additional Fe atom in F-doped silica glass (SiOF) with 7% F, charge +2, mean over cells' lowest sites; DFT (r2SCAN) (remark: the glass is a bond-switching model); Bader charge of Fe: 1.50 e; net spin moment: 4 μB